## K8Li8Cd3S11 (P3m1, No. 156)
r²SCAN+rVV10 results
crystallographic density Dx: 2.59 g/cm3
energy relative to competing phases: 31 meV/atom
cohesive energy Ec: 3.25 eV atom⁻¹

## Mg2CdP2 (P-3m1)
r2SCAN meta-GGA results
crystallographic density Dx: 3.70 g/cm3
energy relative to competing phases: 44 meV/atom
cohesive energy Ec: 2.81 eV atom⁻¹

## HgIn2Se4 (I-4)
DFT (PBE) results
crystallographic density Dx: 5.80 g/cm3
energy relative to competing phases: -25 meV/atom
cohesive energy Ec: 2.65 eV atom⁻¹
measured: density 6.3 g/cm³ (defect chalcopyrite)

## Al7O3N5 (R3m)
r2SCAN meta-GGA results
crystallographic density Dx: 3.41 g/cm3
energy relative to competing phases: 83 meV/atom
cohesive energy Ec: 5.95 eV atom⁻¹
measured: Al7O3N5 (21R, R-3m): density 3.316 g/cm³ (calculated from lattice parameters)